Simulation summary

r2SCAN+D4 run on Cd2OSe (space group No. 122), (110)-oriented surface, thickness t = 3.9 Å finished: electron affinity (EA) = 3.9 eV
DFT-PBEsol run on LiAgSO4 (space group I-4), (100) surface, 5.1 Å film finished: electron affinity (EA) = 3.6 eV
DFT-PBEsol run on AgAuCa4N2 (space group No. 38), (010)-oriented surface, thickness t = 7.0 Å finished: electron affinity (EA) = 3.2 eV
DFT-r2SCAN run on Ba3Na3AsSb2, (10-10) thin film, ~7 Å thick, indexed on the ordered crystal's axes, outermost Ba replaced by Ca finished: electron affinity (EA) = 3.2 eV
DFT-HSE06 run on NbLa2MgO6 (space group No. 148), (11-20)-oriented surface, thickness t = 11.4 Å finished: electron affinity (EA) = 2.6 eV
HISS run on LiBa2CuP2 (space group P-6m2), (11-20) surface, 8.6 Å film finished: electron affinity (EA) = 1.7 eV
DFT-r2SCAN run on VCs2OF5 (space group No. 107), (100)-oriented surface, thickness t = 9.3 Å finished: electron affinity (EA) = 5.0 eV
DFT-HSE06 run on UK2O4 (space group No. 139), (001)-oriented surface, thickness t = 19.8 Å finished: electron affinity (EA) = 0.9 eV
DFT-PBEsol run on NiGeO3 (space group No. 148), (0001)-oriented surface, thickness t = 4.5 Å finished: electron affinity (EA) = 4.7 eV
DFT-r2SCAN run on NaMgSb (space group P4/nmm), (100) surface, 11.5 Å film finished: electron affinity (EA) = 3.0 eV
DFT-HSE06 run on CaLi2I4 (space group No. 12), (110)-oriented surface, thickness t = 13.0 Å finished: electron affinity (EA) = 2.2 eV
HSEsol run on Cs3H2F (space group I4/mmm), (100) surface, 8.7 Å film finished: electron affinity (EA) = 0.7 eV
DFT-r2SCAN run on Rb2Te5 (space group C2/m), (110) surface, 6.7 Å film finished: electron affinity (EA) = 2.6 eV
DFT-HSE06 run on SrO, (10-11) thin film, thickness ≈ 15 Å, S substituted for the outermost O finished: electron affinity (EA) = 5.0 eV
DFT-PBEsol run on Nb3TeCl7, neutral Cl vacancy (site 3 of 3) in a sheet, 33-atom cell (remark: doubtful) finished: electron affinity (EA) = 4.7 eV
HSE06+D3(BJ) run on GaInSe3 (space group No. 11), atomically thin sheet, 3L (remark: doubtful) finished: electron affinity (EA) = 4.2 eV
DFT-PBEsol run on ZrF4 (space group No. 14), (001)-oriented surface, thickness t = 3.8 Å finished: electron affinity (EA) = 5.3 eV
optPBE-vdW run on MgHg4Te5 (space group R3m), (010) surface, 9.2 Å film finished: electron affinity (EA) = 4.4 eV
DFT (LDA) run on Sc4GeTe4 (space group No. 12), (110)-oriented surface, thickness t = 7.6 Å finished: electron affinity (EA) = 4.3 eV
DFT-PBEsol run on AgCsSe4 (space group No. 19), (010)-oriented surface, thickness t = 8.9 Å (remark: doubtful: the cell's symmetry or starting geometry may have kept it from a lower structure) finished: electron affinity (EA) = 3.8 eV
DFT-HSE06 run on ordered Li3As0.5Sb0.5 (space group No. 187), (11-20)-oriented surface, thickness t = 9.0 Å finished: electron affinity (EA) = 2.9 eV
r2SCAN+D3(BJ) run on Ca2PbBr6 (space group C2/m), sheet, 2 layers finished: electron affinity (EA) = 3.3 eV
DFT-PBEsol run on Li2RaSiS4 (space group I-42m), (100) surface, 9.9 Å film finished: electron affinity (EA) = 3.3 eV
r2SCAN+D3(BJ) run on SrLa2SnO6 (space group P21/c), (001) surface, 9.0 Å film finished: electron affinity (EA) = 2.7 eV
DFT-HSE06 run on SnMgCs2Te4 (space group No. 121), (100)-oriented surface, thickness t = 4.5 Å finished: electron affinity (EA) = 3.3 eV
HISS run on AuNaSe2 (space group No. 14), (010)-oriented surface, thickness t = 4.2 Å finished: electron affinity (EA) = 3.3 eV
DFT-HSE06 run on PbSnSSe (space group Cm), (010) surface, 4.2 Å film finished: electron affinity (EA) = 3.7 eV
HSE06+D3(BJ) run on MoW2Ta2S10 (space group No. 8), atomically thin sheet, 2L (remark: doubtful) finished: electron affinity (EA) = 5.7 eV
DFT-HSE06 run on Pb2MgS2Se (space group No. 164), (10-10)-oriented surface, thickness t = 14.0 Å finished: electron affinity (EA) = 3.8 eV
HISS run on CaCO3 (space group No. 2), (001)-oriented surface, thickness t = 6.2 Å finished: electron affinity (EA) = 0.9 eV
SOGGA run on ordered ZnSe0.5Te0.5 (space group No. 122), (110)-oriented surface, thickness t = 14.5 Å finished: electron affinity (EA) = 3.8 eV
r2SCAN+rVV10 run on Bi3InSb2Te9, neutral Te vacancy (site 2 of 9) in a sheet, 30-atom cell (remark: doubtful) finished: electron affinity (EA) = 4.6 eV